InGaZnO4 (amorphous, low density, 4.75 g/cm³), In atom (neighbours O at 2.01, 2.07, 2.14, 2.16 and 2.36 Å; nearest metal Ga at 3.29 Å; 4.99 Å from the defect) at an O vacancy (charge +1; the missing O was bonded to 1 In and 2 Ga; nearest metals Ga at 1.9 Å, In at 2.2 Å, Ga at 2.6 Å, Zn at 3.2 Å and Zn at 3.3 Å) / DFT (r2SCAN) (remark: not checked against measurements; a learned potential made the glass; this method's Ga and In couplings were 30 to 70% too small in two measured radicals; the isotropic part lacks core polarization; this form is never the stable one in HSE06) / isotropic ¹¹⁵In HFCC 169 MHz / principal ¹¹⁵In hyperfine coupling constant of least magnitude 165 MHz / ¹¹⁵In A-tensor principal value (middle by absolute value) 166 MHz / principal value of A(¹¹⁵In) with the largest magnitude 177 MHz